First-principles data

When tantalum sulfide (Ta5S8) in C2/m, #12 is calculated with r2SCAN+rVV10, the worst-axis ρ_0λ is 164 ×10⁻¹⁶ Ω m².
We ran DFT (r2SCAN) on calcium manganese phosphide (CaMn5P3) in Cmcm, #63 and found that its worst-axis ρ_0λ is 46.3 ×10⁻¹⁶ Ω m² and its transport spin polarization is 17 %.
When Nb2MnSi3 in P63/mmc is calculated with DFT (r2SCAN), the worst-axis ρ_0λ is 26.9 ×10⁻¹⁶ Ω m² and the transport spin polarization is 5 %.
We ran DFT (r2SCAN) on plutonium tungsten carbide (PuWC2) in Pnma, #62 and found that its worst-axis ρ_0λ is 310 ×10⁻¹⁶ Ω m².
When Hf2As2TeS in Imm2 is calculated with DFT (r2SCAN), the worst-axis ρ_0λ is 404 ×10⁻¹⁶ Ω m².
We ran DFT (r2SCAN) on yttrium scandium silver silicide (YSc2Ag4Si4) in Immm, #71 and found that its worst-axis ρ_0λ is 62.8 ×10⁻¹⁶ Ω m².
We ran DFT (r2SCAN) on YRuRhGa2 intermetallic in I-4m2, #119 and found that its worst-axis ρ_0λ is 62.0 ×10⁻¹⁶ Ω m².
When zirconium gallium germanide (Zr4GaGe7) in I-4m2, #119 is calculated with DFT (r2SCAN), the worst-axis ρ_0λ is 72.0 ×10⁻¹⁶ Ω m².
We ran r2SCAN+rVV10 on nickel cobalt telluride (NiCoTe4) in P2/m, #10 and found that its worst-axis ρ_0λ is 36.6 ×10⁻¹⁶ Ω m².
When Ca8Y intermetallic in I4/mmm, #139 is calculated with DFT (r2SCAN), the worst-axis ρ_0λ is 32.4 ×10⁻¹⁶ Ω m².
When La2FeN2 in I4/mmm is calculated with DFT (r2SCAN), the worst-axis ρ_0λ is 41.1 ×10⁻¹⁶ Ω m².
When tungsten nickel phosphide (W3NiP4) in Pm, #6 is calculated with DFT (r2SCAN), the worst-axis ρ_0λ is 26.9 ×10⁻¹⁶ Ω m².
We ran DFT (r2SCAN) on EuAl4 intermetallic in I4/mmm, #139 and found that its worst-axis ρ_0λ is 32.9 ×10⁻¹⁶ Ω m² and its transport spin polarization is -16 %.
We ran DFT (r2SCAN) on HfRh2Ir intermetallic in P4/mmm, #123 and found that its worst-axis ρ_0λ is 8.21 ×10⁻¹⁶ Ω m².
We ran DFT (r2SCAN) on BaLa2Ni4Ga2 intermetallic in C2/m, #12 and found that its worst-axis ρ_0λ is 30.2 ×10⁻¹⁶ Ω m².
When Hf2AgZn16 intermetallic in R3m, #160 is calculated with DFT (r2SCAN), the worst-axis ρ_0λ is 21.0 ×10⁻¹⁶ Ω m².
When CaCuGa4 in Cmcm is calculated with DFT (r2SCAN), the worst-axis ρ_0λ is 16.8 ×10⁻¹⁶ Ω m².
When SrAgGa intermetallic in P63/mmc, #194 is calculated with DFT (r2SCAN), the worst-axis ρ_0λ is 12.7 ×10⁻¹⁶ Ω m².
When hafnium tantalum boride (HfTaB3) in Cmcm, #63 is calculated with DFT (r2SCAN), the worst-axis ρ_0λ is 25.9 ×10⁻¹⁶ Ω m².
When rhodium telluride (Rh5Te8) in P-3m1, #164 is calculated with DFT (r2SCAN), the worst-axis ρ_0λ is 22.5 ×10⁻¹⁶ Ω m².
We ran DFT (r2SCAN) on Zr2CoNi intermetallic in P21/m, #11 and found that its worst-axis ρ_0λ is 17.6 ×10⁻¹⁶ Ω m².
When TaNbAu intermetallic in P21/m, #11 is calculated with DFT (r2SCAN), the worst-axis ρ_0λ is 22.9 ×10⁻¹⁶ Ω m².
We ran DFT (r2SCAN) on yttrium ruthenium iridium germanide (Y2RuIr3Ge4) in P-4m2, #115 and found that its worst-axis ρ_0λ is 47.0 ×10⁻¹⁶ Ω m².
We ran DFT (r2SCAN) on Rh5Ir intermetallic in C2/m, #12 and found that its worst-axis ρ_0λ is 4.26 ×10⁻¹⁶ Ω m².